{"compound": "MnMoAl", "space_group": "P4/nmm", "method": "GGA-PBEsol", "elastic constant C33 [GPa]": 271.6, "elastic constant C44 [GPa]": 105.7, "VRH Poisson's ratio": 0.294, "polycrystalline P-wave velocity [km/s]": 6.657, "vt (polycrystal) [km/s]": 3.595, "Debye temperature ΘD from the average sound velocity [K]": 504.1}
{"compound": "Zr₂Ta₃Ir", "space_group": "R3̄m, rhombohedral", "method": "GGA-PBEsol", "elastic constant C33 [GPa]": 311.9, "elastic constant C44 [GPa]": 84.39, "unscreened plasma energy averaged over polarisation directions [eV]": 3.588, "Drude ħω_p (ab-plane component) [eV]": 3.359, "Drude plasma energy ħω_p along the c axis [eV]": 4.007, "ρ0λ averaged over transport directions [10⁻¹⁶ Ω m²]": 18.77}
{"compound": "Na2Li2SrP2", "space_group": "R-3m", "method": "HSE", "elastic constant C33 [GPa]": 61.70, "elastic constant C44 [GPa]": 27.89, "VRH Poisson's ratio": 0.182, "polycrystalline P-wave velocity [km/s]": 5.731, "vt (polycrystal) [km/s]": 3.572, "Debye temperature ΘD from the average sound velocity [K]": 426.3}
{"compound": "RhGe₂", "space_group": "I4/mcm, tetragonal", "method": "GGA-PBEsol", "elastic constant C33 [GPa]": 283.6, "elastic constant C44 [GPa]": 38.43, "VRH Poisson's ratio": 0.326, "polycrystalline P-wave velocity [km/s]": 5.191, "vt (polycrystal) [km/s]": 2.638, "Debye temperature ΘD from the average sound velocity [K]": 353.4}
{"compound": "Ti₂PtS₄Se₂", "space_group": "P3m1, trigonal", "method": "rVV10", "elastic constant C33 [GPa]": 39.54, "elastic constant C44 [GPa]": 13.39, "VRH Poisson's ratio": 0.253}
{"compound": "LaAg4Ga2", "space_group": "I4/mmm", "method": "GGA-PBEsol", "elastic constant C33 [GPa]": 168.2, "elastic constant C44 [GPa]": 23.30, "VRH Poisson's ratio": 0.364, "polycrystalline P-wave velocity [km/s]": 3.769, "vt (polycrystal) [km/s]": 1.745, "Debye temperature ΘD from the average sound velocity [K]": 220.0}
{"compound": "BaAu₂P₄", "space_group": "I4/mmm, tetragonal", "method": "GGA-PBEsol", "elastic constant C33 [GPa]": 109.3, "elastic constant C44 [GPa]": 2.26, "VRH Poisson's ratio": 0.433}
{"compound": "Ga2Al2PN3", "space_group": "P3m1", "method": "GGA-PBEsol", "elastic constant C33 [GPa]": 294.4, "elastic constant C44 [GPa]": 58.50, "VRH Poisson's ratio": 0.295, "empirically predicted hardness HV [GPa]": 10.46, "polycrystalline P-wave velocity [km/s]": 7.496, "vt (polycrystal) [km/s]": 4.039}
{"compound": "Rb₄CsH₅", "space_group": "R3̄m, rhombohedral", "method": "GGA-PBEsol", "elastic constant C33 [GPa]": 21.66, "elastic constant C44 [GPa]": 10.29, "VRH Poisson's ratio": 0.205, "polycrystalline P-wave velocity [km/s]": 2.814, "vt (polycrystal) [km/s]": 1.714, "Debye temperature ΘD from the average sound velocity [K]": 188.2}
{"compound": "Ta₆C₃N", "space_group": "R3, rhombohedral", "method": "GGA-PBEsol", "elastic constant C33 [GPa]": 470.4, "elastic constant C44 [GPa]": 135.0, "VRH Poisson's ratio": 0.300, "polycrystalline P-wave velocity [km/s]": 5.704, "vt (polycrystal) [km/s]": 3.050, "Debye temperature ΘD from the average sound velocity [K]": 437.4}
{"compound": "delta-WN", "space_group": "P6̄m2, hexagonal", "method": "GGA-PBEsol", "elastic constant C33 [GPa]": 741.3, "elastic constant C44 [GPa]": 122.1, "VRH Poisson's ratio": 0.315, "polycrystalline P-wave velocity [km/s]": 6.256, "vt (polycrystal) [km/s]": 3.254, "Debye temperature ΘD from the average sound velocity [K]": 501.5}
{"compound": "Sc₃Al₂N₅", "space_group": "I4/mmm, tetragonal", "method": "r²SCAN", "elastic constant C33 [GPa]": 408.6, "elastic constant C44 [GPa]": 202.8, "VRH Poisson's ratio": 0.190, "polycrystalline P-wave velocity [km/s]": 10.48, "vt (polycrystal) [km/s]": 6.489, "Debye temperature ΘD from the average sound velocity [K]": 977.5}
{"compound": "MgYPtGe₂", "space_group": "I4̄m2, tetragonal", "method": "GGA-PBEsol", "elastic constant C33 [GPa]": 189.1, "elastic constant C44 [GPa]": 63.49, "VRH Poisson's ratio": 0.280, "polycrystalline P-wave velocity [km/s]": 4.694, "vt (polycrystal) [km/s]": 2.593, "Debye temperature ΘD from the average sound velocity [K]": 326.3}
{"compound": "RuMo₃C₂N₂", "space_group": "P3̄m1, trigonal", "method": "GGA-PBEsol", "elastic constant C33 [GPa]": 851.2, "elastic constant C44 [GPa]": 253.2, "VRH Poisson's ratio": 0.236, "polycrystalline P-wave velocity [km/s]": 8.672, "vt (polycrystal) [km/s]": 5.100, "Debye temperature ΘD from the average sound velocity [K]": 785.4}
{"compound": "LiSrAs", "space_group": "P4/nmm, tetragonal", "method": "GGA-PBEsol", "elastic constant C33 [GPa]": 56.22, "elastic constant C44 [GPa]": 32.21, "VRH Poisson's ratio": 0.212, "polycrystalline P-wave velocity [km/s]": 4.504, "vt (polycrystal) [km/s]": 2.724, "Debye temperature ΘD from the average sound velocity [K]": 315.6}
{"compound": "CdIn2SiP4", "space_group": "I-42m", "method": "GGA-PBEsol", "elastic constant C33 [GPa]": 99.63, "elastic constant C44 [GPa]": 47.71, "maximum phonon frequency at Γ (simulation cell) [1/cm]": 452.0, "VRH Poisson's ratio": 0.293, "polycrystalline P-wave velocity [km/s]": 5.220, "vt (polycrystal) [km/s]": 2.826}
{"compound": "PdWP₂", "space_group": "P6₃/mmc, hexagonal", "method": "GGA-PBEsol", "elastic constant C33 [GPa]": 320.4, "elastic constant C44 [GPa]": 111.8, "VRH Poisson's ratio": 0.329, "polycrystalline P-wave velocity [km/s]": 5.538, "vt (polycrystal) [km/s]": 2.793, "Debye temperature ΘD from the average sound velocity [K]": 379.8}
{"compound": "K₃Cu₃Sb₂", "space_group": "R3̄m, rhombohedral", "method": "GGA-PBEsol", "elastic constant C33 [GPa]": 42.87, "elastic constant C44 [GPa]": 14.78, "VRH Poisson's ratio": 0.287, "polycrystalline P-wave velocity [km/s]": 2.994, "vt (polycrystal) [km/s]": 1.637, "Debye temperature ΘD from the average sound velocity [K]": 180.8}
{"compound": "GaAl₂BAs₄", "space_group": "R3m, rhombohedral", "method": "GGA-PBEsol", "elastic constant C33 [GPa]": 179.6, "elastic constant C44 [GPa]": 40.17, "VRH Poisson's ratio": 0.258, "empirically predicted hardness HV [GPa]": 6.870, "polycrystalline P-wave velocity [km/s]": 5.629, "vt (polycrystal) [km/s]": 3.215}
{"compound": "BaCuGa₃", "space_group": "I4mm, tetragonal", "method": "GGA-PBEsol", "elastic constant C33 [GPa]": 89.99, "elastic constant C44 [GPa]": 45.96, "unscreened plasma energy averaged over polarisation directions [eV]": 5.383, "Drude ħω_p (ab-plane component) [eV]": 5.777, "Drude plasma energy ħω_p along the c axis [eV]": 4.492, "ρ0λ averaged over transport directions [10⁻¹⁶ Ω m²]": 12.87}
{"compound": "Rh3Ga2Al", "space_group": "P4/mmm", "method": "GGA-PBEsol", "elastic constant C33 [GPa]": 296.0, "elastic constant C44 [GPa]": 95.63, "VRH Poisson's ratio": 0.329, "polycrystalline P-wave velocity [km/s]": 5.706, "vt (polycrystal) [km/s]": 2.879, "Debye temperature ΘD from the average sound velocity [K]": 405.5}
{"compound": "RuNi2Al3", "space_group": "P4/mmm", "method": "r²SCAN", "elastic constant C33 [GPa]": 342.4, "elastic constant C44 [GPa]": 121.0, "VRH Poisson's ratio": 0.257, "polycrystalline P-wave velocity [km/s]": 7.024, "vt (polycrystal) [km/s]": 4.016, "Debye temperature ΘD from the average sound velocity [K]": 575.1}
{"compound": "Sr₄MgAg", "space_group": "P4/mmm, tetragonal", "method": "GGA-PBEsol", "elastic constant C33 [GPa]": 29.20, "elastic constant C44 [GPa]": 13.93, "unscreened plasma energy averaged over polarisation directions [eV]": 3.487, "Drude ħω_p (ab-plane component) [eV]": 3.588, "Drude plasma energy ħω_p along the c axis [eV]": 3.276, "ρ0λ averaged over transport directions [10⁻¹⁶ Ω m²]": 18.95}
{"compound": "Au₂AgZn", "space_group": "P4/mmm, tetragonal", "method": "GGA-PBEsol", "elastic constant C33 [GPa]": 152.2, "elastic constant C44 [GPa]": 57.02, "VRH Poisson's ratio": 0.418, "polycrystalline P-wave velocity [km/s]": 3.477, "vt (polycrystal) [km/s]": 1.307, "Debye temperature ΘD from the average sound velocity [K]": 175.1}
{"compound": "Pd₂Cd₃", "space_group": "P3̄m1, trigonal", "method": "SG4", "elastic constant C33 [GPa]": 190.4, "elastic constant C44 [GPa]": 18.26, "VRH Poisson's ratio": 0.386, "polycrystalline P-wave velocity [km/s]": 3.768, "vt (polycrystal) [km/s]": 1.623, "Debye temperature ΘD from the average sound velocity [K]": 203.7}
{"compound": "Si5GeSn4", "space_group": "R3m", "method": "GGA-PBEsol", "elastic constant C33 [GPa]": 132.1, "elastic constant C44 [GPa]": 34.18, "VRH Poisson's ratio": 0.248, "empirically predicted hardness HV [GPa]": 5.822, "polycrystalline P-wave velocity [km/s]": 5.097, "vt (polycrystal) [km/s]": 2.949}
{"compound": "K₂SrMgBi₂", "space_group": "P4̄m2, tetragonal", "method": "PBE0", "elastic constant C33 [GPa]": 31.14, "elastic constant C44 [GPa]": 7.31, "VRH Poisson's ratio": 0.268, "polycrystalline P-wave velocity [km/s]": 2.740, "vt (polycrystal) [km/s]": 1.542, "Debye temperature ΘD from the average sound velocity [K]": 150.0}
{"compound": "LaFeCoP₂", "space_group": "I4̄m2, tetragonal", "method": "GGA-PBEsol", "elastic constant C33 [GPa]": 157.1, "elastic constant C44 [GPa]": 84.08, "VRH Poisson's ratio": 0.249, "polycrystalline P-wave velocity [km/s]": 6.055, "vt (polycrystal) [km/s]": 3.500, "Debye temperature ΘD from the average sound velocity [K]": 465.7}
{"compound": "Co₃GaAl₂", "space_group": "P4/mmm, tetragonal", "method": "GGA-PBEsol", "elastic constant C33 [GPa]": 296.0, "elastic constant C44 [GPa]": 143.6, "VRH Poisson's ratio": 0.266, "polycrystalline P-wave velocity [km/s]": 6.822, "vt (polycrystal) [km/s]": 3.852, "Debye temperature ΘD from the average sound velocity [K]": 568.2}
{"compound": "Cd₂PbZnSe₄", "space_group": "I4̄2m, tetragonal", "method": "GGA-PBEsol", "elastic constant C33 [GPa]": 50.23, "elastic constant C44 [GPa]": 9.93, "maximum phonon frequency at Γ (simulation cell) [1/cm]": 202.3, "VRH Poisson's ratio": 0.427, "polycrystalline P-wave velocity [km/s]": 3.154, "vt (polycrystal) [km/s]": 1.127}
{"compound": "Hf₃ZrN₂S₂", "space_group": "P3m1, trigonal", "method": "GGA-PBEsol", "elastic constant C33 [GPa]": 323.5, "elastic constant C44 [GPa]": 146.7, "VRH Poisson's ratio": 0.267, "polycrystalline P-wave velocity [km/s]": 5.673, "vt (polycrystal) [km/s]": 3.198, "Debye temperature ΘD from the average sound velocity [K]": 438.0}
{"compound": "TiTa₂V₃N₆", "space_group": "P3m1, trigonal", "method": "GGA-PBEsol", "elastic constant C33 [GPa]": 872.6, "elastic constant C44 [GPa]": 225.9, "VRH Poisson's ratio": 0.213, "polycrystalline P-wave velocity [km/s]": 8.283, "vt (polycrystal) [km/s]": 4.999, "Debye temperature ΘD from the average sound velocity [K]": 780.9}